Computed values

gas-phase reaction TiF4 + CH3SH → Ti(CH3S)F3 + HF; r2SCAN-D4//ωB97X-D3(BJ) (remark: the same calculation in ωB97M-V missed its lab check on transition metals' reaction enthalpies); H(products) − H(reactants) at 298 K 79.6 kJ mol⁻¹
PtAl2 [Fm-3m], dissolved Ca, rich limits set by the pure elements or spontaneous vacancies, ignoring other compounds; PBEsol on r2SCAN geometries (remark: the same calculation in r2SCAN missed its lab check); activation energy for Al-vacancy-mediated diffusion at equilibrium under Pt-rich conditions, referenced to the most stable site 1.54 eV; Q (V_Al mechanism, equilibrium, Al-rich, from the most stable site) 3.00 eV
Ta2N [P-31m], K migration by the vacancy mechanism, on Ta's site, paired with a vacancy of Ta; r²SCAN (remark: not checked against measurements); E_b(solute–vacancy), with E_b > 0 for attraction 1.62 eV
non-polar Pbcn phase of HfO2 with 3.12% of the cations replaced by Al and 3.12% by V, zero stress, one Hf30AlVO64 special quasirandom structure (SQS); PBEsol (remark: not checked against measurements); pseudocubic short-axis length 4.881 Å; second-longest pseudocubic lattice parameter 5.164 Å; long-axis lattice parameter of the pseudocubic cell 5.686 Å